{"formula": "Ca4Cu5Sn3", "sg": "Cm, no. 8", "xc": "r2SCAN", "nearest neighbours (Cu–Cu) [Å]": 2.58, "nearest neighbours (Cu–Sn) [Å]": 2.64, "nearest neighbours (Ca–Cu) [Å]": 2.98}
{"formula": "BaSCl", "sg": "Immm", "xc": "r2SCAN+rVV10", "energy above hull [meV/atom]": 36, "cohesive energy [eV/atom]": 4.53, "density [g/cm³]": 3.55}
{"formula": "Cs2LiCaI5", "sg": "Cmc2_1, no. 36", "xc": "r2SCAN+rVV10", "electrons per atom (filled shells, Cs 5p)": 6.0, "band centre from the valence band top (filled shells, Cs 5p) [eV]": -7.04, "electrons per atom (filled shells, I 5p)": 5.7, "band centre from the valence band top (filled shells, I 5p) [eV]": -1.03}
{"formula": "TiMnB", "sg": "P-62m", "xc": "r2SCAN", "mean interband ε2 from 800 to 2500 nm": 32}
{"formula": "La2ZnIrO6", "sg": "R-3, no. 148", "xc": "r2SCAN", "magnetisation [T]": 0.093}
{"formula": "Rb2TiAt6", "sg": "Fm-3m, no. 225", "xc": "r2SCAN+rVV10", "nearest neighbours (Ti–At) [Å]": 2.85, "nearest neighbours (Rb–At) [Å]": 4.10}
{"formula": "InCrF6", "sg": "R-3", "xc": "r2SCAN+U", "effective density of valence states at 300 K [per cm³]": 7.3e+20, "distance to the next valence band of its spin [eV]": 0.03, "distance to the valence top of the other spin [eV]": 2.25}
{"formula": "PbEu3I8", "sg": "P3m1, no. 156", "xc": "r2SCAN+rVV10", "effective density of valence states at 300 K [per cm³]": 1.1e+21, "distance to the next valence band of its spin [eV]": 0.00, "distance to the valence top of the other spin [eV]": 2.41}
{"formula": "PrAuSn", "sg": "P6_3mc, no. 186", "xc": "r2SCAN", "plasma frequency [eV]": 1.42, "rms Fermi velocity [×10⁵ m/s]": 3.31, "resistivity times mean free path [×10⁻¹⁶ Ω m²]": 134, "lowest plasma frequency [eV]": 0.94, "highest plasma frequency [eV]": 1.61, "resistivity times mean free path along best axis [×10⁻¹⁶ Ω m²]": 123}
{"formula": "BaCaLaSbO6", "sg": "P-1", "xc": "r2SCAN", "electron density of states mass [m_e]": 0.70, "effective density of conduction states at 300 K [per cm³]": 1.5e+19, "distance to the next conduction band [eV]": 0.17, "hole mass [m_e]": 3.3, "hole density of states mass [m_e]": 5.8, "effective density of valence states at 300 K [per cm³]": 3.5e+20}
{"formula": "NaAuSiH6", "sg": "P1", "xc": "r2SCAN with spin–orbit coupling", "valence spin splitting [meV]": 0.00, "valence spin splitting coefficient α [eV Å]": 0.12, "conduction spin splitting [meV]": 87, "conduction spin splitting coefficient α [eV Å]": 0.62}
{"formula": "Ba5Sn2", "sg": "Ibam, no. 72", "xc": "r2SCAN", "electrons per atom (filled shells, Ba 5p)": 6.0, "band centre from the Fermi level (filled shells, Ba 5p) [eV]": -14.52, "electrons per atom (filled shells, Sn 5s)": 1.7, "band centre from the Fermi level (filled shells, Sn 5s) [eV]": -6.59, "electrons per atom (filled shells, Sn 5p)": 4.3, "band centre from the Fermi level (filled shells, Sn 5p) [eV]": -1.26}
{"formula": "V4CoGaC2", "sg": "P-6m2, no. 187", "xc": "r2SCAN", "states at the Fermi level per eV per atom of its element (V 3d)": 0.72, "states at the Fermi level per eV per atom of its element (Co 3d)": 0.35, "states at the Fermi level per eV per atom of its element (Ga 4s)": 0.002, "states at the Fermi level per eV per atom of its element (Ga 4p)": 0.056, "states at the Fermi level per eV per atom of its element (C 2p)": 0.028}
{"formula": "α-NaVO3", "sg": "C2/c, no. 15", "xc": "r2SCAN shifted to the HSE06 gap", "onset of direct absorption at 1 per μm [eV]": 4.91, "computed onset above band gap [eV]": 0.04, "onset of direct absorption at 10 per μm [eV]": 4.99, "direct absorption at 589 nm [per μm]": 0.00, "efficiency of an ideal solar cell 0.5 μm thick by direct absorption [%]": 0.0}
{"formula": "Na4Cd2Si3O10", "sg": "C2/c, no. 15", "observed": "density 3.71 g/cm³ (X-ray diffraction)", "xc": "r2SCAN", "shear modulus [GPa]": 34.2, "Young's modulus [GPa]": 89.4, "Poisson ratio": 0.31, "density [g/cm³]": 3.71, "hydrostatic bulk modulus [GPa]": 75.4, "universal anisotropy index": 0.25}
{"formula": "Ca3CdBr6Cl2", "sg": "C2/m", "xc": "r2SCAN+rVV10", "hole mass (at 14° from the normal to the ab plane) [m_e]": 1.9, "hole mass (along b) [m_e]": 6.1, "hole mass (at 14° from a) [m_e]": 9.8}